| Formula | Case | Functional | Remark | Stable charge state q at E_F = E_V (amorphous InGaZn₄O₇) [e] | Stable charge state with the Fermi level at the conduction band minimum of a-InGaZn₄O₇ [e] |
|---|---|---|---|---|---|
| O_i near the a-HfO₂/a-InGaZn₄O₇ interface | 2.8 Å into the amorphous InGaZn4O7 from interface 1, bonded to 1 In + 1 O + 1 Zn at charge +1, bonded to 1 Ga + 3 Zn at charge -2 | HSE06 | one site in one model; shallow levels aren't counted; its depth differs with its charge | 1 | -2 |
| O vacancy with 2 added F atoms near the amorphous Al₂O₃/amorphous InGaZn₄O₇ interface | 0.2 Å from interface 1 on the amorphous Al₂O₃ side | HISS | one site in one model; shallow levels aren't counted | 2 | 0.00 |